formula	space group	system	theory	remark	r2SCAN dissociative adsorption energy of H₂ (adjacent fragments) [eV]
strontium magnesium nitride SrMg₂N₂	P6₃/mmc	(10-10) slab	DFT-r2SCAN	on (10−10), next to N and Sr	-1.40
marcasite-type P₂Ru(101) surface	Pnnm	-	DFT-r2SCAN	on (101), next to P and Ru	-0.88
yttrium iridium oxide Y₃IrO	Cmcm	(010) slab	DFT-r2SCAN	on (010), next to Ir and Y	-1.23
magnesium zinc oxide Mg₂Zn₅O₇	P2₁	(10-1) slab	DFT-r2SCAN	on (10−1), next to O and Zn	-0.44